First-principles data

When P2 adsorbed on the Mo(110) surface is calculated with rev-vdW-DF2 (remark: some starts fell apart, so it may be short-lived), the minimum adsorbate–surface P–Mo distance is 2.42 Å and the d_P–P of the adsorbed species is 2.25 Å.